DFT results

clean Cu(111), reaction [C5H7O2]* + CoCp(CO)2 → [C5H7O2]Co(C5H5)(CO)* + CO (CoCp(CO)2 = dicarbonyl(cyclopentadienyl)cobalt) at a full inhibitor layer of acetylacetone (enol) (bound by Hacac → C5H7O2* + ½ H2; 2.7 per nm²), lateral cell area 1.48 nm², under 10 Pa of gas / transition-state theory on rev-vdW-DF2//r²SCAN+rVV10 (remark: not checked against measurements; a higher saddle may lie on the way; no saddle was found; the products lie above the transition state; with estimated vibrations) / log10 of the net rate per site in s⁻¹ at 150 °C, ignoring competing reactions: -20.0 / log10 of the net rate per site in s⁻¹ at 250 °C, ignoring competing reactions: -15.9 / log10 of the net rate per site in s⁻¹ at 350 °C, ignoring competing reactions: -13.1
a-SiO2 with an OH site density of 4.1 sites/nm², trimethylgallium adsorbed on a full inhibitor layer of (dimethylamino)trimethylsilane (bound by SiMe3(NMe2) + H* → SiC3H9* + C2H7N; 2.8 per nm²), less one molecule per cell,, lateral cell area 1.45 nm², under 10 Pa of gas / transition-state theory on rev-vdW-DF2//r²SCAN+rVV10 (remark: not checked against measurements; one patch of a glass that a learned potential made; the slab has a lower form; with estimated vibrations) / log10 of the equilibrium fractional coverage by the intact molecule at 250 °C, ignoring reactions: -10.5
a-HfO2 with an OH site density of 6.7 sites/nm², reaction acetone → acetone* (bound by its C and its O), supercell area of 1.19 nm² / HSE06-D3(BJ)//r²SCAN+rVV10 (remark: r2SCAN+rVV10 missed its lab check on barriers; one patch of a glass that a learned potential made) / activation barrier from the adsorbed state: 0.54 eV / ETS relative to the separated reactants: -0.54 eV
clean TiN (100) facet, dicarbonyl(cyclopentadienyl)(ethyl)ruthenium adsorbed on a full inhibitor layer of acetic acid (bound by AcOH → C2H3O2* + ½ H2; 5.6 per nm²), less one molecule per cell,, supercell area of 1.78 nm² / transition-state theory on optB88-vdW//r²SCAN+rVV10 (remark: not checked against measurements; with estimated vibrations) / Arrhenius activation energy of molecular desorption at 250 °C: 1.25 eV / log10(k_des/s⁻¹) for molecular desorption at 150 °C: 3.1 / log10(k_des/s⁻¹) for molecular desorption at 250 °C: 5.9 / log10(k_des/s⁻¹) for molecular desorption at 350 °C: 7.8
clean W(110), reaction HfCp(OMe)3 → C8H13HfO3* + H* (by C-H scission; HfCp(OMe)3 = (cyclopentadienyl)trimethoxohafnium) at a full inhibitor layer of butanethiol (bound by BuSH → C4H9S* + ½ H2; 6.1 per nm²), supercell area of 1.48 nm² / optB88-vdW//r²SCAN+rVV10 (remark: not checked against measurements; from a constrained structure, not a true saddle; the inhibitors move aside, over an unknown barrier) / ETS relative to the separated reactants: 5.49 eV / activation barrier from the adsorbed state: 6.08 eV / increase in TS energy caused by the inhibitor, relative to the uninhibited surface, each at its best site: 7.92 eV
clean distorted cubic-phase TaN(100), pentakis(dimethylamido)tantalum adsorbed on a full inhibitor layer of aniline (bound by aniline → C6H6N* + ½ H2; 3.9 per nm²), supercell area of 1.54 nm² / transition-state theory on r²SCAN+rVV10 (remark: not checked against measurements; its electronic state is in doubt; the ideal slab's distortion is peculiar to this cell; with estimated vibrations) / log10(k_des/s⁻¹) for molecular desorption at 150 °C: 12.4
bare Ta(110), reaction Ru(EtCp)2 → C14H17Ru* + H* (by C-H scission; Ru(EtCp)2 = bis(ethylcyclopentadienyl)ruthenium), 1.23 nm² cell / rev-vdW-DF2//r²SCAN+rVV10 (remark: not checked against measurements) / ΔEr for forming the adsorbed products from the non-interacting reactants: -4.07 eV
bare Ru(0001), reaction HfCp2Me2 → C12H15Hf* + H* (by C-H scission; HfCp2Me2 = bis(cyclopentadienyl)dimethylhafnium) at a full inhibitor layer of acetylacetone (enol) (bound by Hacac → C5H7O2* + ½ H2; 2.5 per nm²), 1.57 nm² cell / optB88-vdW//r²SCAN+rVV10 (remark: not checked against measurements; the inhibitors move aside, over an unknown barrier) / ETS relative to the separated reactants: 0.72 eV / activation barrier from the adsorbed state: 1.82 eV / increase in TS energy caused by the inhibitor, relative to the uninhibited surface, each at its best site: 1.68 eV / ΔEr for forming the adsorbed products from the non-interacting reactants: 0.18 eV
non-crystalline Si3N4 with 4.3 surface NH2 and 4.3 surface NH per square nanometer, reaction [C6H5O]* + Ru(tmm)(CO)3 → [C6H5O]Ru(tmm)(CO)2* + CO (Ru(tmm)(CO)3 = tricarbonyl(trimethylenemethane)ruthenium) at a full inhibitor layer of phenol (bound by phenol → C6H5O* + H*; 1.7 per nm²), less one molecule per cell,, supercell area of 1.16 nm² / r²SCAN+rVV10 (remark: not checked against measurements; its edge-sharing tetrahedra may be unusually reactive; one patch of a glass that a learned potential made; the slab has a lower form) / ΔEr for forming the adsorbed products from the non-interacting reactants: 1.02 eV / E(separated products) − E(separated reactants): 1.31 eV
a-Al2O3 with an OH site density of 7.2 sites/nm², reaction O-[C10H23Si]* + MoO2Cl2 → O-MoOCl2(O[C10H23Si])* at a full inhibitor layer of (dimethylamino)dimethyl(octyl)silane (bound by SiMe2(nOct)(NMe2) + H* → SiC10H23* + C2H7N; 2.7 per nm²), less one molecule per cell,, lateral cell area 1.11 nm², under 10 Pa of gas / transition-state theory on r²SCAN+rVV10 (remark: not checked against measurements; one patch of a glass that a learned potential made; the slab has a lower form; with estimated vibrations) / log10(ν / s⁻¹) of the reaction out of the adsorbed state at 400 °C: 10.2 / log10 of the rate constant from the adsorbed state in s⁻¹ at 400 °C: 3.9
hydroxylated (0001) surface of wurtzite ZnO with 5.6 bridging OH groups per nm², Mo(CO)6 adsorbed, supercell area of 1.08 nm² / optB88-vdW//r²SCAN+rVV10 (remark: not checked against measurements; the polar slab has an unscreened field) / E_ads of the molecule (negative = bound): -0.57 eV
bare Mo(110), reaction MoF6 → MoF4* + F* + F* at a full inhibitor layer of butylphosphonic acid (bound by BuPO3H2 → PC4H10O3* + ½ H2; 5.9 per nm²), less one molecule per cell,, 1.54 nm² cell, gas at 10 Pa / transition-state theory on r²SCAN+rVV10 (remark: not checked against measurements; each molecule is taken to wait as the bound ion; from a constrained structure, not a true saddle; its electronic state is in doubt; other bonds change too; the adsorbed precursor is ionized, so this holds only at about one per cell; the reference layer relaxed to a lower form; the top may be a constrained point on the way into the layer; with estimated vibrations) / log10(ν / s⁻¹) of the reaction out of the adsorbed state at 400 °C: 12.7 / log10 of the rate constant from the adsorbed state in s⁻¹ at 400 °C: -7.0
Cu2O(100) slab with 5.6 bridge-bonded OH per nm² (native Cu oxide model), reaction HfCl4 → HfCl3* + Cl* at a full inhibitor layer of 3-hexyne (bound by hexyne + H* → C6H11*; 2.8 per nm²), supercell area of 1.43 nm² / optB88-vdW//r²SCAN+rVV10 (remark: not checked against measurements; in the adsorbed product the ligand only bridges to the surface) / ΔEr for forming the adsorbed products from the non-interacting reactants: -1.31 eV
amorphous MoO3 with 4.1 OH per nm² (a model of molybdenum's native oxide), carrying the product of O-H* + Ru(acac)3 → O-Ru(acac)2* + Hacac, H2 adsorbed, lateral cell area 1.46 nm², under 10 Pa of gas / transition-state theory on HSE06-D3(BJ)//r²SCAN+rVV10 (remark: not checked against measurements; one patch of a glass that a learned potential made; the precursor's own reaction is doubtful) / log10 of the equilibrium fractional coverage by the intact molecule at 250 °C, ignoring reactions: -7.1
Si(100)-(2×1) with two Cl per dimer, one on each dimer atom, reaction Ru(PhEt)(Et-chd) → Ru(PhEt)* + Et-chd (Ru(PhEt)(Et-chd) = (1-ethyl-1,4-cyclohexadiene)(ethylbenzene)ruthenium), supercell area of 1.18 nm² / optB88-vdW//r²SCAN+rVV10 (remark: r2SCAN+rVV10 missed its lab check on barriers; a lower path may exist; a spin crossing wasn't calculated; crowded by its periodic images) / ETS relative to the separated reactants: 0.98 eV
amorphous WO3 with 4.1 OH/nm² (model of the native oxide on W), reaction C4H10O3P* + H* → BuPO3H2 at a full inhibitor layer of butylphosphonic acid (bound by BuPO3H2 + OH* → PC4H10O3* + H2O; 1.4 per nm²), supercell area of 1.46 nm² / transition-state theory on r²SCAN+rVV10 (remark: this method missed its lab check on layers' densities and losses; one patch of a glass that a learned potential made; the reference surface relaxed to a lower form) / Arrhenius Ea,fwd at 250 °C: 0.08 eV / log10 of the forward Arrhenius prefactor in s⁻¹ at 250 °C: 12.9 / log10 of the forward rate constant in s⁻¹ at 250 °C: 12.2 / Ea,des of the gaseous product at 250 °C (Arrhenius): 2.41 eV / log10 of the pre-exponential factor for product desorption in s⁻¹ at 250 °C: 21.1 / log10 of the rate coefficient for desorption of the gaseous product in s⁻¹ at 250 °C: -2.1